How well do first-principles methods describe CePt4In (F-43m)?

Band gap
- expt.: 0 eV (cubic, a metal, no gap)
- calculated, DFT-r2SCAN: 0.00 eV
- calculated, OFR2: 0.00 eV
- calculated, r2SCAN+SOC: 0.00 eV
- calculated, rev-vdW-DF2: 0.00 eV
- calculated, r2SCAN+rVV10: 0.00 eV
- calculated, DFT-HSE06: 0.00 eV
- calculated, BEEF-vdW: 0.00 eV
- calculated, LDA (VWN): 0.00 eV
- calculated, DFT-PBEsol: 0.00 eV